TiNb2Ru4Al (No. 160) (ordered, space group R3m, 25% unlike pairs) was studied in r²SCAN+SOC, where its N(E) within ~0.4 eV of EF equals 0.550 states/eV per atom. Within BEEF-vdW, MnFeCo6 (No. 65) is found to have a N(E) within ~0.4 eV of EF of 1.379 states/eV per atom, a spin polarization near EF of -19.21 % and a highest spin magnetic moment among all atomic sites of 2.202 μ_B. Within DFT-PBEsol, orthorhombic TiNiSi is found to have a N(E) within ~0.4 eV of EF of 0.533 states/eV per atom. Within SCAN, Al3Sb2As (No. 63) (+2.4% uniaxial deformation along [001]) is found to have a N(E) within ~0.4 eV of EF of 0.341 states/eV per atom.